DFT results

HgGeSe [P21/m], (010) surface, 4.0 Å film by HSE06+BSE → electron–hole binding energy of the lowest direct excitonic state 0.663 eV
RuNi2Cu2 [R-3m], (0001) surface, 10.2 Å film by vdW-DF3-opt1 → WF 4.9 eV
CaCuSb (calcium copper antimonide) [P63/mmc, no. 194], Sn at the Sb position, 1 in 8 by PBEsol → ΔE_sub 0.7 eV
GaAl4Sb5 [I-4m2], (100) surface, 4.4 Å film by TASK → electron affinity (EA) 3.2 eV